DFT results

| Compound | Symmetry | Functional | Result |
|---|---|---|---|
| LaYAsTe | R3m | r2SCAN+rVV10 | plasma frequency ω$_{p}$ 3.78 eV; rms band velocity at the Fermi level 6.17 ×10⁵ m/s; product of resistivity and mean free path 22.0 ×10⁻¹⁶ Ω m²; lowest plasma frequency ω$_{p}$ 3.23 eV; maximum plasma frequency 4.02 eV; ρ$_{0λ}$ along the best axis 19.6 ×10⁻¹⁶ Ω m² |
| Ta$_{2}$V$_{3}$Fe | #166 | DFT (r2SCAN) | plasma frequency ω$_{p}$ 2.82 eV; rms band velocity at the Fermi level 2.36 ×10⁵ m/s; product of resistivity and mean free path 15.7 ×10⁻¹⁶ Ω m²; lowest plasma frequency ω$_{p}$ 2.16 eV; maximum plasma frequency 3.10 eV; ρ$_{0λ}$ along the best axis 13.4 ×10⁻¹⁶ Ω m² |
| BaScO$_{3}$ | #221 | DFT (r2SCAN) | plasma frequency ω$_{p}$ 2.56 eV; rms band velocity at the Fermi level 2.27 ×10⁵ m/s; product of resistivity and mean free path 18.5 ×10⁻¹⁶ Ω m²; spin polarization of the current -100 % |
| Nb$_{2}$Pd$_{8}$Ge | #71 | DFT (r2SCAN) | plasma frequency ω$_{p}$ 3.23 eV; rms band velocity at the Fermi level 3.88 ×10⁵ m/s; product of resistivity and mean free path 19.8 ×10⁻¹⁶ Ω m²; lowest plasma frequency ω$_{p}$ 1.60 eV; maximum plasma frequency 4.56 eV; ρ$_{0λ}$ along the best axis 9.96 ×10⁻¹⁶ Ω m² |
| Sc$_{3}$Ru$_{2}$Pd | #123 | DFT (r2SCAN) | plasma frequency ω$_{p}$ 4.77 eV; rms band velocity at the Fermi level 6.16 ×10⁵ m/s; product of resistivity and mean free path 14.3 ×10⁻¹⁶ Ω m²; lowest plasma frequency ω$_{p}$ 4.66 eV; maximum plasma frequency 4.98 eV; ρ$_{0λ}$ along the best axis 14.2 ×10⁻¹⁶ Ω m² |
| Cs3In2Br7 | I4/mmm | r2SCAN+rVV10 | plasma frequency ω$_{p}$ 2.34 eV; rms band velocity at the Fermi level 6.80 ×10⁵ m/s; product of resistivity and mean free path 64.3 ×10⁻¹⁶ Ω m²; lowest plasma frequency ω$_{p}$ 0.05 eV; maximum plasma frequency 2.86 eV; ρ$_{0λ}$ along the best axis 42.9 ×10⁻¹⁶ Ω m² |
| Sr$_{3}$Ir$_{8}$B$_{6}$ | #69 | DFT (r2SCAN) | plasma frequency ω$_{p}$ 3.14 eV; rms band velocity at the Fermi level 5.29 ×10⁵ m/s; product of resistivity and mean free path 27.9 ×10⁻¹⁶ Ω m²; lowest plasma frequency ω$_{p}$ 2.37 eV; maximum plasma frequency 3.58 eV; ρ$_{0λ}$ along the best axis 22.6 ×10⁻¹⁶ Ω m² |
| Sr$_{2}$Mg$_{3}$Pd$_{2}$ | #12 | DFT (r2SCAN) | plasma frequency ω$_{p}$ 4.22 eV; rms band velocity at the Fermi level 5.72 ×10⁵ m/s; product of resistivity and mean free path 17.0 ×10⁻¹⁶ Ω m²; lowest plasma frequency ω$_{p}$ 3.87 eV; maximum plasma frequency 4.40 eV; ρ$_{0λ}$ along the best axis 15.5 ×10⁻¹⁶ Ω m² |
| Mn$_{5}$Rh$_{6}$Si | #71 | DFT (r2SCAN) | plasma frequency ω$_{p}$ 3.00 eV; rms band velocity at the Fermi level 3.37 ×10⁵ m/s; product of resistivity and mean free path 20.9 ×10⁻¹⁶ Ω m²; lowest plasma frequency ω$_{p}$ 1.74 eV; maximum plasma frequency 3.72 eV; ρ$_{0λ}$ along the best axis 14.9 ×10⁻¹⁶ Ω m² |
| AgZn$_{4}$ | #71 | DFT (r2SCAN) | plasma frequency ω$_{p}$ 8.59 eV; rms band velocity at the Fermi level 13.1 ×10⁵ m/s; product of resistivity and mean free path 9.18 ×10⁻¹⁶ Ω m²; lowest plasma frequency ω$_{p}$ 7.44 eV; maximum plasma frequency 9.40 eV; ρ$_{0λ}$ along the best axis 7.87 ×10⁻¹⁶ Ω m² |
| Ni$_{5}$Rh$_{6}$Ir | #65 | DFT (r2SCAN) | plasma frequency ω$_{p}$ 4.80 eV; rms band velocity at the Fermi level 3.16 ×10⁵ m/s; product of resistivity and mean free path 7.49 ×10⁻¹⁶ Ω m²; lowest plasma frequency ω$_{p}$ 4.52 eV; maximum plasma frequency 5.06 eV; ρ$_{0λ}$ along the best axis 6.83 ×10⁻¹⁶ Ω m² |
| Cu3Au8Al2 | C2/m | DFT (r2SCAN) | plasma frequency ω$_{p}$ 4.70 eV; rms band velocity at the Fermi level 6.52 ×10⁵ m/s; product of resistivity and mean free path 15.8 ×10⁻¹⁶ Ω m²; lowest plasma frequency ω$_{p}$ 4.29 eV; maximum plasma frequency 5.17 eV; ρ$_{0λ}$ along the best axis 12.9 ×10⁻¹⁶ Ω m² |
| LaYSbTe | #160 | r2SCAN+rVV10 | plasma frequency ω$_{p}$ 4.07 eV; rms band velocity at the Fermi level 6.96 ×10⁵ m/s; product of resistivity and mean free path 21.3 ×10⁻¹⁶ Ω m²; lowest plasma frequency ω$_{p}$ 4.01 eV; maximum plasma frequency 4.19 eV; ρ$_{0λ}$ along the best axis 20.0 ×10⁻¹⁶ Ω m² |
| Sr$_{2}$AuSn$_{3}$ | #69 | DFT (r2SCAN) | plasma frequency ω$_{p}$ 2.05 eV; rms band velocity at the Fermi level 4.58 ×10⁵ m/s; product of resistivity and mean free path 57.9 ×10⁻¹⁶ Ω m²; lowest plasma frequency ω$_{p}$ 1.39 eV; maximum plasma frequency 2.37 eV; ρ$_{0λ}$ along the best axis 44.4 ×10⁻¹⁶ Ω m² |
| Rh4Zn3In | R-3m | DFT (r2SCAN) | plasma frequency ω$_{p}$ 5.90 eV; rms band velocity at the Fermi level 6.96 ×10⁵ m/s; product of resistivity and mean free path 10.5 ×10⁻¹⁶ Ω m²; lowest plasma frequency ω$_{p}$ 5.60 eV; maximum plasma frequency 6.04 eV; ρ$_{0λ}$ along the best axis 10.1 ×10⁻¹⁶ Ω m² |
| Pd$_{2}$PtSn$_{4}$ | #12 | DFT (r2SCAN) | plasma frequency ω$_{p}$ 5.18 eV; rms band velocity at the Fermi level 7.67 ×10⁵ m/s; product of resistivity and mean free path 15.0 ×10⁻¹⁶ Ω m²; lowest plasma frequency ω$_{p}$ 4.04 eV; maximum plasma frequency 6.13 eV; ρ$_{0λ}$ along the best axis 11.3 ×10⁻¹⁶ Ω m² |
| Ba3Ni7Al2 | R-3m | DFT (r2SCAN) | plasma frequency ω$_{p}$ 2.78 eV; rms band velocity at the Fermi level 3.10 ×10⁵ m/s; product of resistivity and mean free path 21.8 ×10⁻¹⁶ Ω m²; lowest plasma frequency ω$_{p}$ 2.66 eV; maximum plasma frequency 2.85 eV; ρ$_{0λ}$ along the best axis 21.0 ×10⁻¹⁶ Ω m² |
| HfNbPd | #129 | DFT (r2SCAN) | plasma frequency ω$_{p}$ 4.27 eV; rms band velocity at the Fermi level 4.27 ×10⁵ m/s; product of resistivity and mean free path 12.4 ×10⁻¹⁶ Ω m²; lowest plasma frequency ω$_{p}$ 4.07 eV; maximum plasma frequency 4.36 eV; ρ$_{0λ}$ along the best axis 11.5 ×10⁻¹⁶ Ω m² |
| YNi$_{4}$Zn | #216 | DFT (r2SCAN) | plasma frequency ω$_{p}$ 3.81 eV; rms band velocity at the Fermi level 3.56 ×10⁵ m/s; product of resistivity and mean free path 12.5 ×10⁻¹⁶ Ω m² |
| Li$_{2}$Pd$_{3}$Al | #164 | DFT (r2SCAN) | plasma frequency ω$_{p}$ 5.39 eV; rms band velocity at the Fermi level 9.52 ×10⁵ m/s; product of resistivity and mean free path 17.1 ×10⁻¹⁶ Ω m²; lowest plasma frequency ω$_{p}$ 4.95 eV; maximum plasma frequency 5.60 eV; ρ$_{0λ}$ along the best axis 16.2 ×10⁻¹⁶ Ω m² |
| NbMo$_{14}$Al | #65 | DFT (r2SCAN) | plasma frequency ω$_{p}$ 4.70 eV; rms band velocity at the Fermi level 4.69 ×10⁵ m/s; product of resistivity and mean free path 11.5 ×10⁻¹⁶ Ω m²; lowest plasma frequency ω$_{p}$ 4.06 eV; maximum plasma frequency 5.04 eV; ρ$_{0λ}$ along the best axis 9.78 ×10⁻¹⁶ Ω m² |
| ScRh$_{2}$PtB | #123 | DFT (r2SCAN) | plasma frequency ω$_{p}$ 1.17 eV; rms band velocity at the Fermi level 4.30 ×10⁵ m/s; product of resistivity and mean free path 164 ×10⁻¹⁶ Ω m²; lowest plasma frequency ω$_{p}$ 0.93 eV; maximum plasma frequency 1.28 eV; ρ$_{0λ}$ along the best axis 133 ×10⁻¹⁶ Ω m² |
| YAu$_{4}$Si$_{2}$ | #65 | DFT (r2SCAN) | plasma frequency ω$_{p}$ 5.59 eV; rms band velocity at the Fermi level 8.77 ×10⁵ m/s; product of resistivity and mean free path 14.6 ×10⁻¹⁶ Ω m²; lowest plasma frequency ω$_{p}$ 5.13 eV; maximum plasma frequency 5.81 eV; ρ$_{0λ}$ along the best axis 13.7 ×10⁻¹⁶ Ω m² |
| NdScGe | #139 | DFT (r2SCAN) | plasma frequency ω$_{p}$ 2.16 eV; rms band velocity at the Fermi level 2.95 ×10⁵ m/s; product of resistivity and mean free path 33.8 ×10⁻¹⁶ Ω m²; lowest plasma frequency ω$_{p}$ 1.48 eV; maximum plasma frequency 2.44 eV; ρ$_{0λ}$ along the best axis 26.7 ×10⁻¹⁶ Ω m² |